First-principles data

- TiAg [Pmma], -2.4% biaxial strain in the (010) plane: HSE03 calculated bandgap energy 0.0 eV
- cubic ZrPt3, +1.5% equibiaxial strain in (001), other strain components zero: r²SCAN electronic density of states near the Fermi level (within about 0.2 eV) 0.160 states/eV per atom, Fermi-surface average of vF 3.790 10⁵ m/s, E(ε) − E(0) 11.78 meV/atom, ⟨σ∥⟩ (tension positive) 7.443 GPa